DFT results

| Crystal | Symmetry | Functional | Magnetic ions' share of the states at the poorer edge of the gap by DMFT, taken as 0 if there is no gap or a wide band sets it [%] |
|---|---|---|---|
| Cu$_4$PdAl$_5$O$_{10}$ | C2/m | PBEsol+DMFT at 600 K | 0.00 |